Calculated properties

Na3MnSiO4(CO3) (P21/m) by r²SCAN+U => minimum carbon–oxygen bond distance d_min 1.27 Å, minimum silicon–oxygen bond distance d_min 1.60 Å, minimum manganese–oxygen bond distance d_min 1.88 Å, minimum sodium–oxygen bond distance d_min 2.21 Å